First-principles data

HSE06 ΔSCF on r2SCAN geometries predicts that an In atom (with a share of the trapped electrons; neighbours O at 2.16, 2.23, 2.32 and 2.39 Å; nearest metal Ga at 3.30 Å; 3.45 Å from the defect) at interstitial H (charge -1; as a hydroxyl; nearest metals Ga at 2.4 Å, Ga at 2.5 Å, Ga at 2.7 Å, In at 2.8 Å and Ga at 2.9 Å) in InGaZnO4 in the amorphous phase (remark: not checked against measurements; a learned potential made the glass; it may ionize in a larger cell; metals trap two of the electrons, and in HSE06 such forms are almost never as stable as charge +1; without the cell's charged background, about 0.2 eV higher per unit of positive charge) has an indium 3d core-level binding energy minus its mean value in the film without defects of -1.40 eV.